Calculated properties

1. Si2GeC in P3m1: rSCAN (remark: doubtful: it includes the strain energy of another functional's geometry) energy of mixing from SiC and SiGe in the P63mc structure 530.3 meV/atom